Calculations on RuSn₂ intermetallic [I4/mcm, no. 140] with PBEsol+DMFT yield a largest persistent d-electron local moment in the paramagnet of 0.123 Bohr magnetons, a highest instantaneous on-site magnetic moment of the d electrons of 1.456 Bohr magnetons and a quasiparticle mass enhancement of 1.137.
With PBEsol+DMFT, we obtain for Rh2CuSi [Immm] a largest persistent d-electron local moment in the paramagnet of 0.034 Bohr magnetons, a highest instantaneous on-site magnetic moment of the d electrons of 1.156 Bohr magnetons and a quasiparticle mass enhancement of 1.110.
Calculations on Co₂NiIn₃ intermetallic [P4/mmm, no. 123] with PBEsol+DMFT yield a largest persistent d-electron local moment in the paramagnet of 0.470 Bohr magnetons, a highest instantaneous on-site magnetic moment of the d electrons of 1.432 Bohr magnetons and a quasiparticle mass enhancement of 1.833.
Calculations on Ti₂Au intermetallic [I4/mcm, no. 140] with PBEsol+DMFT yield a largest persistent d-electron local moment in the paramagnet of 0.298 Bohr magnetons, a highest instantaneous on-site magnetic moment of the d electrons of 1.697 Bohr magnetons and a quasiparticle mass enhancement of 1.268.
Calculations on iron antimonide (FeSb₂) [I4/mcm, no. 140] with PBEsol+DMFT yield a largest persistent d-electron local moment in the paramagnet of 1.880 Bohr magnetons, a highest instantaneous on-site magnetic moment of the d electrons of 2.357 Bohr magnetons and a quasiparticle mass enhancement of 4.553.
With PBEsol+DMFT, we obtain for FeC₂N₂SeS [Cm, no. 8] (remark: not the ground state) a largest persistent d-electron local moment in the paramagnet of 3.767 Bohr magnetons and a highest instantaneous on-site magnetic moment of the d electrons of 3.809 Bohr magnetons.
Calculations on potassium rhodium phosphide (KRh₂P₂) [I4/mmm, no. 139] with PBEsol+DMFT yield a largest persistent d-electron local moment in the paramagnet of 0.043 Bohr magnetons, a highest instantaneous on-site magnetic moment of the d electrons of 1.216 Bohr magnetons and a quasiparticle mass enhancement of 1.052.
With PBEsol+DMFT, we obtain for epsilon-FeSi-type NiSi (-3% (001) biaxial strain) a largest persistent d-electron local moment in the paramagnet of 0.031 Bohr magnetons, a highest instantaneous on-site magnetic moment of the d electrons of 0.961 Bohr magnetons and a quasiparticle mass enhancement of 1.108.
With PBEsol+DMFT, we obtain for niobium ruthenium silicide (NbRu₃Si₂) [P4/mmm, no. 123] a largest persistent d-electron local moment in the paramagnet of 0.119 Bohr magnetons, a highest instantaneous on-site magnetic moment of the d electrons of 1.712 Bohr magnetons and a quasiparticle mass enhancement of 1.115.
Calculations on Nb2Pt [I4/mcm] with PBEsol+DMFT yield a largest persistent d-electron local moment in the paramagnet of 0.120 Bohr magnetons, a highest instantaneous on-site magnetic moment of the d electrons of 1.749 Bohr magnetons and a quasiparticle mass enhancement of 1.115.
With PBEsol+DMFT, we obtain for LaCo intermetallic [Cmcm, no. 63] a largest persistent d-electron local moment in the paramagnet of 0.515 Bohr magnetons, a highest instantaneous on-site magnetic moment of the d electrons of 1.509 Bohr magnetons and a quasiparticle mass enhancement of 1.930.
With PBEsol+DMFT, we obtain for Ca2MnTeO6 [Fm-3m] (remark: not the ground state) a largest persistent d-electron local moment in the paramagnet of 4.738 Bohr magnetons and a highest instantaneous on-site magnetic moment of the d electrons of 4.766 Bohr magnetons.
With PBEsol+DMFT, we obtain for half-Heusler PtTiGe [F-43m, no. 216] (ε_[111] = +2%, uniaxial) a largest persistent d-electron local moment in the paramagnet of 0.034 Bohr magnetons and a highest instantaneous on-site magnetic moment of the d electrons of 1.573 Bohr magnetons.
With PBEsol+DMFT, we obtain for zirconium chromium nitride (Zr₂CrN) [R-3m, no. 166] a largest persistent d-electron local moment in the paramagnet of 4.470 Bohr magnetons and a highest instantaneous on-site magnetic moment of the d electrons of 4.543 Bohr magnetons.
With PBEsol+DMFT, we obtain for aluminum vanadium oxide (AlVO₄) [Cmcm, no. 63] a largest persistent d-electron local moment in the paramagnet of 0.014 Bohr magnetons and a highest instantaneous on-site magnetic moment of the d electrons of 1.474 Bohr magnetons.
Calculations on Ti2InN [P63/mmc] with PBEsol+DMFT yield a largest persistent d-electron local moment in the paramagnet of 0.115 Bohr magnetons, a highest instantaneous on-site magnetic moment of the d electrons of 1.562 Bohr magnetons and a quasiparticle mass enhancement of 1.204.
Calculations on titanium sulfide (TiS₂) [P4₂/mnm, no. 136] with PBEsol+DMFT yield a largest persistent d-electron local moment in the paramagnet of 0.010 Bohr magnetons and a highest instantaneous on-site magnetic moment of the d electrons of 1.462 Bohr magnetons.
Calculations on hafnium vanadium sulfide (HfV₂S₄) [Imma, no. 74] with PBEsol+DMFT yield a largest persistent d-electron local moment in the paramagnet of 2.852 Bohr magnetons and a highest instantaneous on-site magnetic moment of the d electrons of 3.025 Bohr magnetons.
Calculations on Ti2S3 [Immm] with PBEsol+DMFT yield a largest persistent d-electron local moment in the paramagnet of 0.184 Bohr magnetons, a highest instantaneous on-site magnetic moment of the d electrons of 1.520 Bohr magnetons and a quasiparticle mass enhancement of 1.277.
With PBEsol+DMFT, we obtain for CaNb2O6 [C2/m] (+1% biaxial strain in the (001) plane) a largest persistent d-electron local moment in the paramagnet of 0.000 Bohr magnetons and a highest instantaneous on-site magnetic moment of the d electrons of 1.368 Bohr magnetons.
With PBEsol+DMFT, we obtain for strontium titanium niobium oxide (Sr₂TiNbO₆) [I4/m, no. 87] a largest persistent d-electron local moment in the paramagnet of 0.146 Bohr magnetons, a highest instantaneous on-site magnetic moment of the d electrons of 1.433 Bohr magnetons and a quasiparticle mass enhancement of 1.233.
Calculations on NiB [I41/amd] with PBEsol+DMFT yield a largest persistent d-electron local moment in the paramagnet of 0.057 Bohr magnetons, a highest instantaneous on-site magnetic moment of the d electrons of 1.056 Bohr magnetons and a quasiparticle mass enhancement of 1.200.
With PBEsol+DMFT, we obtain for bcc V a largest persistent d-electron local moment in the paramagnet of 0.340 Bohr magnetons, a highest instantaneous on-site magnetic moment of the d electrons of 1.932 Bohr magnetons and a quasiparticle mass enhancement of 1.359.
With PBEsol+DMFT, we obtain for titanium aluminum carbide (Ti₂AlC) [R-3m, no. 166] (-1% (11-20) biaxial strain) a largest persistent d-electron local moment in the paramagnet of 0.039 Bohr magnetons, a highest instantaneous on-site magnetic moment of the d electrons of 1.550 Bohr magnetons and a quasiparticle mass enhancement of 1.097.